Calculated properties

When the H-transfer step from adsorbed CH3CNHCH2 to the Ir(111) surface, CH3CNHCH2* → CH3CNHCH* + H* is calculated with r2SCAN+rVV10//rev-vdW-DF2 (remark: not checked against measurements), the reaction energy for separately adsorbed reactants and products is -0.28 eV.
We ran PBEsol + a Boltzmann size-effect model on half-Heusler SnAuMg (grain-boundary-free, perfectly rough surfaces (p = 0), orientationally averaged) (remark: not checked against measurements; its bulk resistivity comes from a calculation that missed its lab check) and found that its resistivity at 295 K for a film thickness of 5 nm is 18.1 uOhm cm, its resistivity at 295 K for a film thickness of 10 nm is 13.0 uOhm cm, its resistivity at 295 K for a film thickness of 20 nm is 10.1 uOhm cm and its resistivity at 295 K for a film thickness of 50 nm is 8.29 uOhm cm.
We ran HSE06 + one-dimensional multiphonon theory on a Ga vacancy neighboring a Mn dopant on a Ga site in alpha-gallium(III) nitride (net magnetization 5 μB (q = 0), 4 μB (q = -1)) (remark: the spin is unsure; the carrier moves to other atoms on the way, and a lower barrier may exist; the carrier changes its orbital on the way; other routes probably dominate; such values missed their lab check badly, and real capture can be far faster) and found that its σp (direct multiphonon, 300 K, q = -1) is 3.1e-19 cm², its σp (direct multiphonon, 150 K, q = -1) is 2.9e-19 cm², its σp (direct multiphonon, 450 K, q = -1) is 5.7e-19 cm², its hole capture coefficient Cp at 300 K by direct multiphonon capture, initial charge state -1 is 3.2e-12 cm³/s and its Ea(σp) near 300 K, q = -1 before capture is 0.02 eV.
When an In atom (bonded to 5 O; 2.52 Å from the defect) at interstitial H (charge -1; as a hydroxyl; nearest metals In at 2.5 Å, Zn at 2.6 Å, Ga at 2.6 Å, In at 2.6 Å and In at 3.0 Å) in amorphous In-Ga-Zn oxide (In:Ga:Zn = 2:1:1) is calculated with DFT (r2SCAN) (remark: such values missed their lab check, which had only other elements; a learned potential made the glass; it may ionize in a larger cell; metals trap two of the electrons, and in HSE06 such forms are almost never as stable as charge +1; includes a lasting rearrangement of the glass; the sign means little, as η is near 1), the nuclear quadrupole interaction constant C_Q(¹¹⁵In) is 123 MHz and the quadrupolar asymmetry parameter ηQ is 0.94.
When H⁻ formation from gaseous SiH3O by electron-induced ion-pair dissociation, leaving Si(O)H2⁺ (parent molecule: siloxy radical) is calculated with r2SCAN-D4//ωB97X-D3(BJ) (remark: not checked against measurements), the thermochemical threshold Eth(0 K) is 11.11 eV.
We ran B2GP-PLYP-D3(BJ)//ωB97X-D3(BJ) on gaseous BMe(NH2) (name: amido(methyl)boron) (remark: not checked against measurements; more diffuse functions might bind the anion more) and found that its adiabatic electron affinity (AEA) is -0.07 eV and its negative-ion vertical detachment energy is 0.12 eV.
When a regular Al-O bond near the interface of Al2O3 on Ga-terminated GaAs(001) (1.2 Å into the amorphous Al2O3 from interface 1, the upper cation-terminated (001) face of GaAs against Al2O3, total charge 0, reaction: Al-O + H2O → Al-OH + H-O) is calculated with RPBE + transition-state theory with a kT/h prefactor (remark: one path at one site in one model; not checked against measurements), the log10(kf/s⁻¹) with zero-point energy correction at 125 °C is 2.3 and the log10(kf/s⁻¹) with zero-point energy correction at 400 °C is 6.8.
We ran PBE0-D3(BJ)//ωB97X-D3(BJ) on the gas-phase dissociation HfCl(NMe2)2 → HfCl(NMe2) + NMe2 (remark: not checked against measurements; the spin-orbit correction may lower a closed shell slightly too much) and found that its bond dissociation energy D_0 is 3.96 eV.
When the reaction NH2(g) + H* → NH3(g) (abstraction by a radical) at a surface Si atom on H-covered 4H-SiC(11-20) (1.07 nm² cell) is calculated with HSE06-D3(BJ)//r2SCAN+rVV10 (remark: not checked against measurements), the binding energy before reaction (negative if bound) is -0.20 eV, the energy of reaction between isolated reactants and isolated products is -0.92 eV, the reaction energy ΔE, separated reactants → adsorbed products (before desorption) is -1.15 eV and the energy required to desorb the gaseous product is 0.23 eV.
We ran LAK ΔSCF on r2SCAN geometries on an In atom (neighbours O at 2.11, 2.18, 2.24, 2.25 and 2.29 Å; H at 1.87 Å; nearest metal In at 3.07 Å; 1.87 Å from the defect) at an O vacancy holding two H (charge +2; as one H on metal and a hydroxyl; the missing O was bonded to 3 In; nearest metals In at 2.0 Å, In at 2.3 Å, In at 2.6 Å, In at 2.9 Å and In at 3.3 Å) in a-In–Ga–Zn–O with cation ratio In:Ga:Zn = 5:1:6 (remark: not checked against measurements; a learned potential made the glass; without the cell's charged background, about 0.2 eV higher per unit of positive charge) and found that its In 3d core-level binding energy shift relative to the In average in the defect-free film is 0.13 eV.
We ran r2SCAN+rVV10 with PBEsol's Born charges and ε∞ on the anatase polymorph of TiO2 with 1 Mg and 2 Ta incorporated substitutionally at Ti sites for every 16 formula units (stress-free P-4m2 cell, most stable atomic arrangement found, axes from the ideal anatase lattice (a ≤ b), evaluated for a single domain at 0 K with strain clamped) (remark: this method missed its lab check) and found that its dielectric constant along b between fields of ±1 MV/cm is 54.7, its induced polarisation along the b axis at 1 MV/cm is 4.75 μC cm⁻² and its charged energy density for a b-axis field of 1 MV/cm is 2.36 J/cm³.
We ran DD-RSH-CAM on F at an interstitial site in cristobalite-like germanium diselenide (I-42d, #122) and found that its r_min(F–Ge), charge state q = +1 is 1.74 Å and its r_min(F–Ge), charge state q = -1 is 1.82 Å.